1. GeSnO₄ (space group Cmmm), -1.5% uniaxial strain along [010]: DFT (PBEsol) calculated energy gap 1.00 eV
2. CoNiAl (space group P3m1), -1.5% biaxial strain in the (10-10) plane: DFT (PBEsol) calculated energy gap 0.00 eV